Simulation summary

| Compound | Case | Method | Remark | QCC C_Q for Zn-67 [MHz] |
|---|---|---|---|---|
| amorphous InGaZnO4 | Zn atom (bonded to 4 O; 2.86 Å from the defect) at interstitial H (charge -1; as a hydroxyl; nearest metals In at 2.5 Å, In at 2.5 Å, In at 2.6 Å, Zn at 2.9 Å and Ga at 3.1 Å) | LAK on r2SCAN geometries | such values missed their lab check; a learned potential made the glass; metals trap two of the electrons, and in HSE06 such forms are almost never as stable as charge +1; includes a lasting rearrangement of the glass | 26.0 |